Task: estimate the ωB97M-V/SMD//B3LYP-D4 with 12 explicit outer waters result for Fe(H<sub>3</sub>SiO<sub>4</sub>)(OH)(H<sub>2</sub>O)<sub>4</sub>⁺ (aq) (octahedral, sextet, ligand bound by 1 O, protonated at O ×3; ligand, in any protonation state: silicate).
Answer: total IAO charge on the outer water molecules 0.38 e

Task: estimate the PBEsol on r²SCAN+rVV10 geometries result for a free-standing (100) slab of polar orthorhombic (Pca21) Hf<sub>0.5</sub>Zr<sub>0.5</sub>O<sub>2</sub> with 6 cation layers (polar axis c, Hf and Zr in alternate planes, 1×2 cell, bare, doped with 2 Gd for Hf and 1 O vacancy per 51 Å² cell, dopants in the middle layers) (remark: not checked against measurements; the doped film is only metastable).
Answer: dissolution energy of bixbyite Gd<sub>2</sub>O<sub>3</sub> with displaced host cations forming monoclinic HfO<sub>2</sub> 0.541 eV per Gd

Task: estimate the GGA-PBEsol result for polar orthorhombic (Pca21) HfO2 with Ca on 6.25% of the cation sites and compensating vacancies on 3.12% of the O sites ((111) film at +2% biaxial strain, one quasi-random Hf30Ca2O62 cell) (remark: not checked against measurements).
Answer: ⟨ε^S⟩, static relative permittivity 25.3, clamped out-of-plane dielectric constant of the film (static) 24.9, mean high-frequency relative permittivity 4.99, static dielectric constant for E ∥ a (long axis), clamped cell 21.9, κ along b (static, fixed strain) 26.4 and κ along the polar axis c (static, fixed strain) 27.6

Q: What does DD-PBE0 on HSE06 geometries give for interstitial Au in α-quartz SiO2 (P3221) (charge 0, spin 1/2, about C1 symmetry, nucleus: Si with 4 O at 1.62 to 1.71 Å and 1 Au at 2.42 Å, 2.42 Å from the atom with the most spin) (remark: this charge is never the stable one)?
A: The atomic spin population (Voronoi partitioning) is 0.101 electrons.

Task: estimate the rev-vdW-DF2 result for an ordered monolayer of the thiol C4H10S (R-SH → RS* + ½ H2, R = butyl) on clean Mo(110) (3.58 × 10¹⁴ molecules/cm², 1 per cell) (remark: this kind of calculation missed its lab check; such changes were mostly too negative).
Answer: Φ<sub>coated</sub> − Φ<sub>uncoated</sub> -1.55 eV

Q: What does PBE0-D3(BJ) give for the gas-phase reaction Ti(NMe2)3(OSiH3) → Ti(NMe2)3 + OSiH3 (remark: not checked against measurements)?
A: The DH_298 (bond dissociation enthalpy) is 502.5 kJ mol⁻¹ and the reaction entropy at 298 K and 1 bar is 162 J/(mol K).

Q: What does optB88-vdW//rev-vdW-DF2 give for CH<sub>2</sub>CHCHC adsorbed on the Ru(0001) surface (remark: the same calculation in rev-vdW-DF2 missed its lab check)?
A: The formation energy w.r.t. CH<sub>4</sub>(g) + H<sub>2</sub>(g) is 2.96 eV.

Task: estimate the harmonic transition-state theory on optB88-vdW//rev-vdW-DF2 result for the dissociation step *W(CH3)Br4 → *WBr4 + *CH3 on the (110) facet of W (remark: the same calculation in rev-vdW-DF2 missed its lab check on barriers; the saddle has no imaginary mode on a rigid slab; a reactant or product has no intact minimum; further bonds break past the saddle).
Answer: log10 of the reverse rate constant in s⁻¹ at 300 °C, per site at unit coverages 4.8

Q: What does RPA+rSE@PBEsol//r²SCAN+rVV10 give for SiMe3Cl adsorbed on bare α-Al2O3(0001) (coverage 0.73 per nm², intact) (remark: not checked against measurements; at best metastable, as a reacted form is lower in r2SCAN+rVV10)?
A: The ΔE<sub>ads</sub> (negative means binding) is -1.04 eV.

Task: estimate the r²SCAN+rVV10 result for a shorted capacitor of wurtzite Al0.67Sc0.33N (0001) on Ti-ended TiN(111) and under Ru(0001) (8 cation planes thick, ordered alloy with zigzag chains of the rarer cation, rock-salt TiN and hcp Ru strained to fit the film, abrupt single-domain model, polarized away from the top interface, planes counted from the interface that the polarization points away from) (remark: not checked against measurements; the bottom electrode is strained by up to 5.6%).
Answer: local density of states at the Fermi energy in cation plane 7 0.0072 per eV per cation and local density of states at the Fermi energy in cation plane 8 0.027 per eV per cation

Q: What does r²SCAN+rVV10//rev-vdW-DF2 give for the reaction CuI* + Zn* → ZnI* + Cu* on Cu(111) (remark: this method puts whole depositions too far uphill)?
A: The ΔE of reaction with adsorbates at infinite separation is 0.27 eV.

Task: estimate the RPBE-D3(0) on r²SCAN+rVV10 geometries result for one NH<sub>3</sub> molecule on a freestanding h-BN monolayer with one hydrogen-passivated nanopore (a six-atom hexagon removed, 6 rim atoms, one H per rim atom) (remark: r2SCAN+rVV10 missed its lab check on the few such cases measured; the gas bonds to the opening on its way, and may stay there; the molecule can also react with the sheet; partly strain, at r2SCAN+rVV10's lattice constant).
Answer: relative energy of the membrane-crossing TS (free gas + sheet = 0) 0.96 eV and diffusion barrier through the sheet, starting from the physisorption site 1.19 eV

Q: What does r²SCAN give for an O atom (bonded to 1 In and 3 Zn; 3.71 Å from the defect) at interstitial H (charge +1; as a hydroxyl; nearest metals Ga at 2.3 Å, Ga at 2.4 Å, Zn at 2.6 Å, Zn at 2.6 Å and Ga at 2.9 Å) in InGaZnO<sub>4</sub> in the amorphous phase (remark: such values missed their lab check; a learned potential made the glass)?
A: The ¹⁷O quadrupolar coupling constant C_Q is 2.72 MHz and the η (EFG) is 0.27.

Task: estimate the r²SCAN-D4//ωB97X-D3(BJ) result for the gas-phase bond fission of SbHF yielding SbF + H (remark: not checked against measurements).
Answer: 0 K bond dissociation energy 2.53 eV

Q: What does r²SCAN+rVV10 give for wurtzite AlN with Li on 8.33% of the cation sites and Si on 16.7% of the cation sites (stress-free, one quasi-random Al36Si8Li4N48 cell)?
A: The ε<sub>11</sub>^S (static, ⊥ c) is 8.13 and the c-axis static dielectric constant, strain-clamped is 9.15.

Task: estimate the RPBE on rescaled rev-vdW-DF2 geometries result for S_Ir in IrAl(110) (Al/Ir-terminated, site depth 4.4 Å) (remark: the same calculation in rev-vdW-DF2 missed its lab check on pure metals).
Answer: E<sub>f</sub>(S_Ir) referenced to H<sub>2</sub>S(g) − H<sub>2</sub>(g) and solid Ir 4.12 eV